First-principles data

Compound; Case; Theory; Remark; ¹⁷O NMR quadrupolar coupling parameter C_Q [MHz]
amorphous In-Ga-Zn oxide (In:Ga:Zn = 2:3:1); "O atom (bonded to 1 In, 1 Ga and 1 Zn; 3.23 Å from the defect) at an O vacancy holding one H (charge -1; as H on metal; the missing O was bonded to 1 In, 2 Ga and 1 Zn; nearest metals Ga at 1.6 Å, Ga at 1.8 Å, Zn at 2.5 Å, In at 2.8 Å and Ga at 3.3 Å)"; LAK on r²SCAN geometries; "such values missed their lab check; a learned potential made the glass; metals trap two of the electrons, and in HSE06 such forms are almost never as stable as charge +1"; 4.91
amorphous Ga-Zn-O with Ga:Zn = 2:1; "O atom (bonded to 2 Ga and 1 Zn; 2.98 Å from the defect) at interstitial H (charge -1; as H on metal; nearest metals Zn at 1.6 Å, Zn at 1.7 Å, Zn at 2.8 Å, Ga at 3.0 Å and Zn at 3.1 Å)"; HSE06 on r²SCAN geometries; "such values missed their lab check; a learned potential made the glass; usually not the lowest form at this charge"; -6.30
amorphous In-Ga oxide (In:Ga = 1:5); "O atom (bonded to 3 Ga; 2.48 Å from the defect) at an O vacancy holding two H (charge 0; as two H on metals; the missing O was bonded to 1 In and 2 Ga; nearest metals Ga at 2.0 Å, In at 2.0 Å, Ga at 2.4 Å, Ga at 3.0 Å and Ga at 3.2 Å)"; HSE06 on r²SCAN geometries; "such values missed their lab check; a learned potential made the glass"; 4.30
amorphous indium gallium zinc oxide with an atomic ratio of In:Ga:Zn = 1:3:6; "O atom (bonded to 1 In and 2 Ga; 3.82 Å from the defect) at an O vacancy holding one H (charge +1; as H on metal; the missing O was bonded to 1 Ga and 3 Zn; nearest metals Zn at 1.6 Å, Ga at 2.3 Å, Zn at 2.5 Å, Ga at 3.0 Å and Zn at 3.2 Å)"; HSE06 on r²SCAN geometries; "such values missed their lab check; a learned potential made the glass"; 5.14